| formula | symmetry | system | theory | remark | result |
|---|---|---|---|---|---|
| Ag₂InScO₄ | P3̄m1, trigonal | - | PBEsol | - | elastic tensor component C33 340.3 GPa; elastic tensor component C44 11.66 GPa; Poisson's ratio (Voigt–Reuss–Hill average) 0.376 |
| NaLaAuP | F4̄3m, cubic | - | PBEsol | - | bulk modulus B 65 GPa |
| BaSnZnSb2 | Cmc21 | at 1 GPa | BEEF-vdW | - | density of states N(E) averaged over approximately E_F ± 0.2 eV 0.133 states/eV per atom |
| CaZn₂Al₂ | P4/mmm, tetragonal | - | HSE06 | - | elastic tensor component C33 107.3 GPa; elastic tensor component C44 57.49 GPa; Poisson's ratio (Voigt–Reuss–Hill average) 0.190; longitudinal acoustic velocity (polycrystalline average) 5.789 km s⁻¹; polycrystalline transverse sound velocity 3.581 km s⁻¹; elastic-constant Debye temperature T_D 436.7 K |
| Pb4SnS3Se2 | Imm2 | -3% biaxial strain in the (100) plane, other dimensions held | SevenNet-l3i5 (machine-learned potential) | - | strain energy 19.06 meV/atom; average in-plane normal stress (+ tensile, − compressive) -3.942 GPa |
| bismuth oxytelluride | I4/mmm, tetragonal | - | LAK | doubtful: the gap is so narrow that the bands may be crossed or inverted | theoretical electronic band gap 0.1 eV |
| Cs3OI | Pm-3m | - | N12 | - | bulk modulus B 15 GPa |
| Bi2In2S5O | P1 | -2.25% biaxial strain in the (010) plane, other dimensions held | r2SCAN | - | theoretical electronic band gap 1.6 eV |
| Ba₂SeS₂ | Cmc2₁, orthorhombic | - | r2SCAN | - | heat of formation -1.9 eV atom⁻¹ |
| CaNiGeSi2 | I4mm | - | PET-OMat-S (machine-learned potential) | - | volume per atom 17 A^3/atom |
| zinc-blende ZnTe | - | +1.6% strain along [111], no Poisson relaxation | r2SCAN | - | strain energy 2.116 meV/atom; stress along the uniaxial loading direction (positive for tension) 1.467 GPa |
| ScHfN | P6̄m2, hexagonal | - | PBEsol | - | bulk modulus B 136 GPa |
| Y2PtAu | P4/mmm | - | HSE06 | - | theoretical electronic band gap 0.0 eV |
| Sr4SiGeO8 | F222 | +2.25% shear strain between [100] and [001] | HSE06 | - | theoretical min. direct gap 5.482 eV; strain energy 0.780 meV/atom; shear stress 0.711 GPa |
| palladium selenate | C2/c, monoclinic | [100] axis strained uniaxially by +1.2% | PBEsol | - | volume per atom 16 A^3/atom |
| SrMgPtGe₂ | I4̄m2, tetragonal | (001) in-plane biaxial strain of +2.25%, no out-of-plane cell relaxation | PBEsol | without LO-TO splitting | top zone-centre optical mode 273 cm⁻¹ |